Compound & System & Theory & Remark & 0/-1 trap level above the valence band edge of amorphous In₂O₃ [eV] \\
\hline
interstitial O near the a-HfO₂/a-In₂O₃ interface & 1.7 Å into the amorphous HfO2 from interface 2, bonded to 2 In + 1 O at charge +2, bonded to 2 Hf + 1 In at charge -2 & r2SCAN & one site in one model; one charge is only metastable; the defect moves or rebonds away from this site; not converged with the cell's size; the same calculation in HSE06 missed its lab check & 1.67 \\